Calculated properties

Formula; Space group; System; Theory; Remark; Formation energy E_f [eV]
HfSnPt2Se8; C2/m; neutral Se vacancy (site 1 of 4), 24-atom cell, from the pure elements; rVV10; -; 1.90
NbCo; P63/mmc; neutral Nb vacancy (6-fold site), 36-atom cell, Nb-rich; PBEsol; -; 2.62
tetragonal ZrIrRhIn; I-4m2; neutral Rh-on-Zr antisite, relative to the pure elements, supercell of 32 atoms; r2SCAN; -; 2.72
monoclinic Ag3Al5; P2/m; neutral Al vacancy defect (next to 3 Ag and 9 Al), Ag-rich environment, 32 atoms per supercell; PBEsol; -; 0.83
monoclinic Nb5SiAs2; C2/c; neutral Si vacancy defect, relative to the pure elements, supercell of 32 atoms; HSE06; doubtful: it includes the strain energy of another functional's geometry; 3.12
tetragonal Ca2Pt3CuAs4; P-4m2; neutral As vacancy defect (site 3 of 3), relative to the pure elements, supercell of 30 atoms; OFR2; doubtful: it includes the strain energy of another functional's geometry; 2.45
tetragonal ZrNbRu2; P4/mmm; neutral Nb-on-Ru antisite, relative to the pure elements, supercell of 32 atoms; r2SCAN+SOC; doubtful: it includes the strain energy of another functional's geometry; 0.01
tetragonal AgCu2I4; P-42m; neutral I vacancy defect, relative to the pure elements, supercell of 28 atoms; r2SCAN; -; 1.16
monoclinic IrPd3Ni4Si8; Cm; neutral interstitial C atom, relative to the pure elements, supercell of 32 atoms; r2SCAN+rVV10; -; 2.51
tetragonal CrCuAl; P4/nmm; neutral Al-on-Cu antisite, relative to the pure elements, supercell of 24 atoms; AM05; doubtful: it includes the strain energy of another functional's geometry; 0.33
cubic Cu7P; Fm-3m; neutral P-on-Cu antisite (next to 10 Cu and 2 P), Cu-rich environment, 32 atoms per supercell; PET-MAD-S 1.6 (machine-learned potential); -; 0.02
tetragonal Nb5MoSn2; P-4m2; neutral Sn vacancy defect, relative to the pure elements, supercell of 32 atoms; SG4; doubtful: it includes the strain energy of another functional's geometry; 5.35
tetragonal LaPtGaN; P4/nmm; neutral Ga-on-Pt antisite, relative to the pure elements, supercell of 32 atoms; PBEsol; -; 0.91
triclinic Hf2Ta2C3; P-1; neutral native Hf interstitial, relative to the pure elements, supercell of 35 atoms; r2SCAN; -; 8.09
orthorhombic YbCuPbSe3; Cmcm; neutral Pb-on-Yb antisite, relative to the pure elements, supercell of 36 atoms; HSE06; doubtful: it includes the strain energy of another functional's geometry; 3.48
orthorhombic RbHg2InTe4; I222; neutral Hg-on-In antisite, relative to the pure elements, supercell of 32 atoms; r2SCAN; -; 1.85
KNiAu3C6N6; P312; neutral C vacancy, 34-atom cell, from the pure elements; PET-OMat-S (machine-learned potential); -; 3.16
monoclinic La4SnSbSe2; P2/m; neutral Sb-on-Se antisite (site 2 of 2), relative to the pure elements, supercell of 32 atoms; MACE-MPA-0 (machine-learned potential); -; 1.54
BaCaPd10; Pmmm; neutral Ba interstitial, 24-atom cell, from the pure elements; PBEsol; doubtful: two programs disagree under PBEsol; 1.66
trigonal ordered Hf0.5Zr0.5SeTe; P3m1; neutral Zr vacancy defect (site 1 of 2), relative to the pure elements, supercell of 48 atoms; rev-vdW-DF2; doubtful: it includes the strain energy of another functional's geometry; 4.92
orthorhombic ordered InP0.75As0.125Sb0.125; Amm2; neutral In vacancy defect (next to 1 As, 2 P and 1 Sb), relative to the pure elements, supercell of 32 atoms; MS0; doubtful: it includes the strain energy of another functional's geometry; 2.59
rhombohedral LaZnSbO; R-3m; neutral Zn vacancy defect, relative to the pure elements, supercell of 32 atoms; PBEsol; doubtful; 0.47
Pd2NiSe4; Imma; neutral Ni vacancy, 28-atom cell, from the pure elements; PBEsol; -; 1.84
monoclinic CSiO4; P2_1; neutral O vacancy defect (site 2 of 4), relative to the pure elements, supercell of 24 atoms; PBEsol+D3(BJ); doubtful: it includes the strain energy of another functional's geometry; 4.55